## amorphous Si3N4 film surface with NH2 and NH site densities of 4.3 and 4.3 nm⁻², respectively, reaction NH2* + AcOH → OAc* + NH3 (AcOH = acetic acid), lateral cell area: 1.16 nm²
optB88-vdW//r²SCAN+rVV10 results
remark: r2SCAN+rVV10 missed its lab check on barriers; an unconfirmed saddle; its edge-sharing tetrahedra may be unusually reactive; one patch of a glass that a learned potential made; the slab has a lower form
Ea from the adsorbed state: 0.78 eV
transition-state level, with the zero of energy at the separated reactants: -0.26 eV

## Si(100)-(2×1), with one H on each dimer atom, etch step (*Ge)(*Si)(*SiH)SiH + HCl(g) → (*Ge)(*SiH)SiHCl + *SiH (HCl breaking the Si-Si back bond; Ge in place of one of the site's Si neighbours), 1.18 nm² cell
r²SCAN+rVV10 results
remark: this method missed its lab check on barriers; a higher saddle may lie on the way; other bonds change too
intrinsic activation energy (relative to the adsorbed reactant): 1.50 eV
relative energy of the transition state, with the separated reactants as zero: 1.33 eV
reverse reaction barrier: 1.58 eV
highest overall barrier between any state and a later state on the energy profile: 1.50 eV